Task: estimate the ωB97M-V/C-PCM//B3LYP-D4 result for the aqueous cleavage of the Si-O bond of Si(CH2CH2CF3)(OH)2-OSiH3 (a cluster model of a low-k film or a silane's monolayer) by H3PO4 (3 further explicit waters, etchant at 1 mol/L, associative path) (remark: this method missed its lab check; the change with temperature is unreliable; a lower path may exist).
Answer: log10 of the per-bond transition state theory rate in s⁻¹ at 80 °C in 1 M etchant -0.7 and log10 of the per-bond transition state theory rate in s⁻¹ at 160 °C in 1 M etchant -0.3

Q: What does DD-PBE0 on HSE06 geometries give for O at a substitutional site paired with Ge at a substitutional site in C in #227 (charge -1, spin 1/2, about C1 symmetry, nucleus: C with 3 C at 1.47 to 1.55 Å and 1 Ge at 2.24 Å, 2.94 Å from the atom with the most spin)?
A: The isotropic ¹³C hyperfine coupling constant is 31.8 MHz, the axial component b of the carbon-13 hyperfine tensor (A∥ = a + 2b) is 5.36 MHz and the N↑ − N↓ in the atom's Voronoi cell is 0.044 electrons.

Task: estimate the ωB97M-V/SMD//B3LYP-D4 result for H3PO4-mediated Si–N bond cleavage in the SiF3-N(SiH3)2 cluster model of SiN_x in water (1 explicit waters beyond the reactants, c(etchant) = 1 mol/L, associative) (remark: this method missed its lab check).
Answer: electronic energy change from the isolated reactants to the product complex -84.3 kJ/mol

Task: estimate the DFT (r2SCAN) result for monoclinic ZrO2, space group P21/c, with Si on 3.12% and Ti on 3.12% of cation sites (zero external stress, random alloy modelled by one Zr30SiTiO64 SQS) (remark: not checked against measurements).
Answer: shortest lattice parameter of the pseudocubic cell 5.164 Å, intermediate-length cell edge in the pseudocubic setting 5.176 Å and max(apc, bpc, cpc) 5.356 Å

Q: What does DFT (r2SCAN) give for Be diffusion via vacancies in W2C in #162 (occupying the W lattice site, associated with a missing W atom)?
A: The Bader charge of Be in the lowest-energy configuration is 1.63 e, the Be magnetic moment in the lowest-energy configuration is 0 μB, the ΔV_rel (ground state) is -8.5 Å^3 and the closest Be-C contact in the lowest-energy structure is 1.91 Å.

Task: estimate the HSE06 on r²SCAN geometries result for an O atom (bonded to 1 Ga and 2 Zn; 3.62 Å from the defect) at interstitial H (charge -1; as a hydroxyl; nearest metals Zn at 2.4 Å, Zn at 2.5 Å, Ga at 2.6 Å, Ga at 2.8 Å and Zn at 3.0 Å) in amorphous gallium-zinc oxide (1:1 Ga:Zn) (remark: such values missed their lab check; a learned potential made the glass; metals trap two of the electrons; includes a lasting rearrangement of the glass; the sign means little, as η is near 1).
Answer: C_Q (e²qQ/h) of ¹⁷O 4.94 MHz

Task: estimate the DD-PBE0 on HSE06 geometries result for Li incorporated on the Al sublattice paired with Ge incorporated on the Al sublattice in AlN (charge +1, spin 1, about C1 symmetry, nucleus: Ge with 4 N at 1.82 to 1.89 Å, part of the defect, 5.01 Å from the atom with the most spin) (remark: the ground state is unsure; the isotropic part lacks core polarization).
Answer: a_iso(⁷³Ge) 0.35 MHz and b(⁷³Ge) (hyperfine tensor with A∥ = a + 2b) -0.04 MHz

Q: What does hybrid DFT (HSE06) give for the As vacancy paired with Zn incorporated on the Ga sublattice in GaAs (charge +1, spin 1/2, about Cs symmetry, nucleus: Ga with 3 As at 2.45 to 2.46 Å, with the most spin) (remark: this charge is never the stable one; the isotropic part lacks core polarization)?
A: The gallium-69 hyperfine parameter along the principal axis of weakest coupling is 760 MHz, the gallium-69 hyperfine parameter along the principal axis of second-strongest coupling is 761 MHz and the principal value of A(⁶⁹Ga) with the greatest magnitude is 972 MHz.

Task: estimate the DFT (r2SCAN) result for an extra H atom in amorphous Ru80P20 (in one cell, at the most stable site, with nearby atoms Ru 1.74, Ru 1.83, Ru 2.11 Å away) (remark: a learned potential made the glass).
Answer: partial charge on hydrogen from Bader analysis -0.15 e, H partial volume (approx.) 1.7 Å^3 and largest displacement magnitude among host atoms (on P) 0.16 Å

Task: estimate the RPBE//rev-vdW-DF2 result for N2H4* dissociation to NH2NH* and H* on Ru(0001) with 1.9 preadsorbed methylcyclopentadienyl groups per nm² (supercell area of 1.59 nm²) (remark: any barrier to entering the layer is left out).
Answer: transition-state energy relative to the gas-phase reactant 0.56 eV

Q: What does RPBE//r²SCAN+rVV10 give for the reaction Si2Cl6 → SiCl3* + SiCl3* (dissociative adsorption; SiCl3 = trichlorosilyl) on bare MgO(100) (1.41 nm² cell) (remark: not checked against measurements; that state lies past the path's highest saddle)?
A: The energy of adsorption before reaction, with negative values for bound states is 0.00 eV.

Q: What does PBEsol ΔSCF on r²SCAN+rVV10 geometries give for a C atom (bonded to 3 H and C; one of 2 alike) of intact adsorbed AlMe2(OiPr) on bare Cu(111) slab (adsorbate coverage of 0.67 per nm²) (remark: not checked against measurements)?
A: The core-level C 1s binding-energy shift (relative to C bonded to 3 H and C in gaseous AlMe2(OiPr), after adding the adsorbate-free surface's work function) is -1.13 eV.

Q: What does ωB97X-D3(BJ) give for the reactant-side complex (gas-phase ligand exchange, W(CH3)3Cl3 + Al(CH3)3 → W(CH3)4Cl2 + Al(CH3)2Cl) (spin multiplicity 1)?
A: The Al–Cl distance (bond formed in the reaction) is 2.54 Å and the Al-Cl Mayer bond order (bond formed by the reaction) is 0.30.

Q: What does PBEsol ΔSCF on r²SCAN+rVV10 geometries give for a Cl atom (bonded to Zn of the surface) of reacted Si2Cl6 (split into Cl5Si2 (on O) and Cl (on Zn)) on hydroxylated wurtzite ZnO(0001) surface with 5.6 OH per nm² in bridge sites (adsorbate coverage of 0.92 per nm²) (remark: not checked against measurements; the slab has an unscreened polarization field; other products may be lower)?
A: The Cl 2p3/2 core-level shift (CLS) from the line of Cl bound to Si in gas-phase Si2Cl6 is -4.86 eV.

Task: estimate the transition-state theory on HSE06-D3(BJ)//r²SCAN+rVV10 with a ωB97M-V cluster correction result for the reaction Si3H8(g) + H* → Si2H5* + SiH4(g) (exchange with a surface group; the molecule's Si atom gives one of its own H atoms to the leaving group, and takes the surface's) at a surface Si atom on hydrogen-terminated Si(111) surface (cell area 1.15 nm²) (remark: not checked against measurements).
Answer: log10 of the pseudo-first-order rate constant (s⁻¹) for reaction of a free site with the gas at 1 Torr and 400 °C -8.2, log10 of the pseudo-first-order rate constant (s⁻¹) for reaction of a free site with the gas at 1 Torr and 600 °C -6.0, log10 of the pseudo-first-order rate constant (s⁻¹) for reaction of a free site with the gas at 1 Torr and 800 °C -4.5, log10 of the pseudo-first-order rate constant (s⁻¹) for reaction of a free site with the gas at 1 Torr and 1000 °C -3.5, log_10 k(400 °C) for barrier crossing by the adsorbed reactant (k in s⁻¹) -0.2 and log_10 k(600 °C) for barrier crossing by the adsorbed reactant (k in s⁻¹) 2.6

Task: estimate the r²SCAN+rVV10 result for (0001)-oriented wurtzite-type Al0.86Sc0.14N between N-terminated WN(0001) electrodes at zero bias (8 cation layers, ordered alloy with the minority cation in zigzag chains, NiAs-structure WN electrodes strained to the film's in-plane lattice, abrupt interfaces, single domain, layer 1 at the interface the polarization points away from) (remark: not checked against measurements; an electrode reconstructed).
Answer: out-of-plane polar cation–anion displacement in cation layer 1 0.40 Å, out-of-plane polar cation–anion displacement in cation layer 2 0.55 Å, out-of-plane polar cation–anion displacement in cation layer 3 0.56 Å, out-of-plane polar cation–anion displacement in cation layer 4 0.56 Å, out-of-plane polar cation–anion displacement in cation layer 5 0.56 Å and out-of-plane polar cation–anion displacement in cation layer 6 0.56 Å

Q: What does r²SCAN+rVV10 give for the etch step (*Ge)(*Si)GeCl2 + Cl(g) → (*Ge)GeCl3 + *Si• (Cl• breaking the Ge-Si back bond, from the Ge side; once the site has reacted with 1 Cl2) on Si0.5Ge0.5(100) 2×1 with a single Cl bonded to each dimer atom (at a site where one Ge atom starts bonded to Cl at 2.18, Cl at 2.27, Si at 2.44, Ge at 2.53 Å, 1.22 nm² cell) (remark: includes the strain of a crowded layer; one random arrangement of the alloy; the saddle may be that of another motion)?
A: The Ge-Cl separation at the saddle point (bond formed in the reaction) is 3.79 Å, the r(Ge-Si) at the TS, bond broken is 2.49 Å and the lower bound on ν‡, the imaginary frequency at the saddle point is 30 cm^-1.

Q: What does transition-state theory on RPBE//r²SCAN+rVV10 give for the reaction F* + H* → HF(g) (recombinative desorption) at the two atoms of one dimer (Ge-F and Ge-H) on otherwise hydrogen-terminated Ge(001) 2x1 surface (2.56 nm² supercell) (remark: r2SCAN+rVV10 missed its lab check on barriers)?
A: The lg(k/s⁻¹) at 300 °C is -0.5, the lg(k/s⁻¹) at 400 °C is 1.5 and the lg(k/s⁻¹) at 500 °C is 3.0.

Task: estimate the DFT (r2SCAN) result for an O atom (bonded to 3 Ga; 2.83 Å from the defect) at interstitial H (charge +1; as a hydroxyl; nearest metals Ga at 2.4 Å, Zn at 2.6 Å, Ga at 2.6 Å, Zn at 3.1 Å and Ga at 3.1 Å) in amorphous gallium-zinc oxide (5:1 Ga:Zn) (remark: not checked against measurements; a learned potential made the glass; includes a lasting rearrangement of the glass; without the cell's charged background, about 0.2 eV higher per unit of positive charge; with the core hole its sign may differ).
Answer: initial-state contribution to the O 1s binding energy shift from the average over O atoms in the defect-free film 0.19 eV and initial-state O 1s core-level binding energy shift relative to the same atom in the defect-free structure 0.13 eV

Q: What does optB88-vdW//rev-vdW-DF2 give for CH3CH(CH3)OH* → CH3C(CH3)OH* + H* on Rh(111) precovered with 6.0 Cl/nm² (supercell area of 1.01 nm²) (remark: the same calculation in rev-vdW-DF2 missed its lab check on clean surfaces' barriers; the barrier may be too high, as the path starts above the reactants' lowest state; the barrier may be too low, as DFT didn't follow the whole path; any barrier to entering the layer is left out)?
A: The transition-state energy relative to the gas-phase reactant is 0.06 eV.

Task: estimate the DFT (r2SCAN) result for a Zn atom (bonded to 4 O; 2.50 Å from the defect) at an O vacancy with one H 2.5 Å away (charge -1; as H on metal; the missing O was bonded to 3 In and 1 Zn; the metals nearest to the vacant site are In at 1.6 Å, In at 1.8 Å, Zn at 2.7 Å, In at 2.7 Å and In at 3.3 Å) in amorphous indium gallium zinc oxide with an atomic ratio of In:Ga:Zn = 5:1:3 (remark: not checked against measurements; a learned potential made the glass; metals trap two of the electrons, and in HSE06 such forms are almost never as stable as charge +1; without the cell's charged background, about 0.2 eV higher per unit of positive charge; with the core hole its sign may differ).
Answer: initial-state contribution to the Zn 1s binding energy shift from the average over Zn atoms in the defect-free film 0.19 eV and initial-state Zn 1s core-level binding energy shift relative to the same atom in the defect-free structure 0.26 eV

Task: estimate the HSE06 ΔSCF on r²SCAN+rVV10 geometries result for a Cl atom (bonded to Cl) of intact adsorbed Cl2 on hydroxylated monoclinic HfO2(001) surface (7.6 bridging OH/nm²) (adsorbate coverage of 0.95 per nm²) (remark: not checked against measurements; less sure, as electrons probably drifted into a level that the hole pulls down).
Answer: Cl 2p3/2 core-level shift with respect to Cl bound to another Cl in gaseous Cl2 -3.07 eV

Q: What does B3LYP-D4/C-PCM with no outer waters give for aqueous [Fe(C5H7O2)2(H2O)2]⁺ (octahedral, sextet, ligand bound by 4 carbonyl O; ligand, in any protonation state: acetylacetonate)?
A: The shortest bond length from Fe to the ligand's carbonyl O is 1.963 Å, the longest bond length from Fe to the ligand's carbonyl O is 1.990 Å, the shortest Fe–OH2 bond length is 2.147 Å and the largest Fe–Ow bond distance is 2.159 Å.

Q: What does DFT (r2SCAN) give for an interstitial F atom paired with S incorporated on the O sublattice in α-quartz SiO2 in #154 (charge +1, C1 symmetry, atom: the defect's F, with 1 S, 7 O and 4 Si as neighbours)?
A: The on-site force constant along the stiffest axis (all other atoms fixed) is 29.9 eV/Å², the intermediate principal value of the onsite force-constant tensor Φii (all other atoms clamped) is 6.73 eV/Å² and the on-site force constant along the softest direction (all other atoms fixed) is 4.58 eV/Å².